First-principles data

[revPBE0] M-type LuTaO4 (C2/c), Cr substituting for Lu, 1 in 4: calculated maximum bandgap in the neighbourhood of the Fermi energy = 5.097 eV, calculated gap between the highest occupied and lowest unoccupied levels = 5.097 eV, net spin magnetisation per cell = 3 μ_B, largest local magnetic moment (spin contribution) = 2.614 μ_B
[HSE06] Cu10In5B5Se18Br2 (P1), close pair: calculated maximum bandgap in the neighbourhood of the Fermi energy = 1.054 eV, calculated gap between the highest occupied and lowest unoccupied levels = 1.054 eV
[HSE06] MoGaO4 (I41md), (110) face, 4.6 Å film: E_vac − E_CBM = 4.60 eV
[BEEF-vdW] Y2NiZn, thin film exposing the (110) face, about 10 Å thick, with Cu for the outermost Y: density of states N(E) averaged over approximately EF ± 0.2 eV = 0.544 states/eV per atom
[PBEsol] Ca2Pt2In3Ga (Cm): density of states N(E) averaged over approximately EF ± 0.4 eV = 0.412 states/eV per atom
[AM05] Ti2CuH2 (I4/mmm), Au substituting for Cu, 1 in 5: density of states N(E) averaged over approximately EF ± 0.4 eV = 0.789 states/eV per atom
[PBEsol] BaPtBi (P-6m2): density of states N(E) averaged over approximately EF ± 0.4 eV = 0.650 states/eV per atom
[rev-vdW-DF2] NbSn2ReSe8 (Cm): formation energy per atom = -0.28 eV atom⁻¹
[PBEsol] CaNbO3 (R3c), (11-20) face, 5.6 Å film: γ_surf = 1.26 J/m²
[r²SCAN+D3(BJ)] SnPtS3Se (Cm), Sb-on-Se substitution (SbSe) (next to 3 Sn), 1 in 6: cell length a = 13.29 Å, b = 3.629 Å, cell parameter along the c axis = 12.63 Å, mean dopant–neighbour distance over the 3 closest atoms = 2.899 Å, relative change in mean atomic volume = 0.933 %
[r²SCAN+SOC] NbW2Mo (Immm): atomic volume = 16.3 Å^3/atom
[r2SCAN] In2B2PAs3 (P-4m2): cell length a = 3.736 Å, cell parameter along the c axis = 11.32 Å, crystal density = 5.327 g/cc, ⟨dNN⟩ = 2.292 Å, mean separation ⟨d⟩ between arsenic and its 2 closest neighbors = 2.180 Å
[HSE06] Ir5Rh4 (I4/mmm), (001) surface, 3.8 Å film: density of states N(E) averaged over approximately EF ± 0.2 eV = 1.215 states/eV per atom
[MACE-MPA-0 (machine-learned potential)] Zr6RhAs2 (P31m), neutral Zr-site vacancy (VZr) (14-fold site), 27-atom cell, from the pure elements: E_form = 1.78 eV
[HSE06] Rh3NiGa2 (P-3m1): density of states N(E) averaged over approximately EF ± 0.2 eV = 0.180 states/eV per atom, near-EF spin polarization = -13.81 %, largest local magnetic moment (spin contribution) = 1.374 μ_B
[vdW-DF-cx] RhPt3 (R-3m), (11-20) face, 4.1 Å film: vacuum work function = 4.98 eV
[PBEsol] Ru2Co3Cu5 (P-6m2): formation energy per atom = 0.11 eV atom⁻¹
[PBEsol] MnFe2CoNi2 (P4/mmm): density of states N(E) averaged over approximately EF ± 0.2 eV = 1.359 states/eV per atom, near-EF spin polarization = 15.62 %, polycrystalline shear modulus in the Voigt-Reuss-Hill approximation = 107.6 GPa, Young's modulus (Voigt–Reuss–Hill average) = 269.8 GPa, elastic constant C11 = 363.9 GPa, elastic constant C12 = 31.21 GPa
[r²SCAN+SOC] tetragonal YC2 (I4/mmm), Cl substituting for C, 1 in 16 (remark: doubtful: it includes the strain energy of another functional's geometry): energy of substitution = 1.42 eV
[vdW-DF-cx] TiNi3Si4 (Pmc21), neutral Ni-site vacancy (VNi) (12-fold site), 32-atom cell, from the pure elements (remark: doubtful: it includes the strain energy of another functional's geometry): E_form = 1.84 eV
[r2SCAN] V3S4 (P63/m), Cl substituting for S (4-fold site), 6.25% Cl: density of states N(E) averaged over approximately EF ± 0.4 eV = 0.452 states/eV per atom
[HSE06] Pd8AgZn2 (Immm), (001) face, 11.9 Å film: calculated bandgap energy = 0.00 eV
[r2SCAN] WVS3Se (Imm2), neutral Se antisite on the W site (Se_W), 24-atom cell: density of states N(E) averaged over approximately EF ± 0.4 eV = 0.256 states/eV per atom, near-EF spin polarization = -24.51 %, net spin magnetisation per cell = 3.892 μ_B, largest local magnetic moment (spin contribution) = 1.006 μ_B
[r2SCAN] ScPdZn4 (F-43m): cell length a = 7.110 Å
[rev-vdW-DF2] Bi4Te3S3 (Pmn21): atomic volume = 31.2 Å^3/atom
[LDA] B2 cobalt aluminide (Pm-3m): density of states N(E) averaged over approximately EF ± 0.4 eV = 0.508 states/eV per atom
[r2SCAN] Co4Pt5Zn (P4/mmm), (110) surface, 5.7 Å film: γ_surf = 2.05 J/m²
[LMBJ] LaSi2TaO8 (I-4), neutral native Si interstitial (Si_i), 24-atom cell: net spin magnetisation per cell = 0.000 μ_B, largest local magnetic moment (spin contribution) = 0.832 μ_B
[r2SCAN] Ti4CoBi2 (I4/mcm), (101) face, 8.7 Å film: vacuum work function = 3.77 eV
[r2SCAN] YbMnSb2 (P4/nmm), Fe-on-Mn substitution (FeMn), 1 in 8: cell length a = 4.306 Å, cell parameter along the c axis = 10.60 Å, mean dopant–neighbour distance over the 12 closest atoms = 3.110 Å, relative change in mean atomic volume = -0.761 %
[PBEsol+DMFT] Co7Al (Fm-3m): max. long-lived d moment (PM state) = 0.736 μ_B, highest instantaneous on-site magnetic moment of the d electrons = 1.651 μ_B
[PBEsol] skutterudite CeRu4P12, neutral P-site vacancy (VP), 34-atom cell: average outward relaxation of the first-neighbor shell around the defect = 0.028 Å, maximum change in position of a host atom = 0.202 Å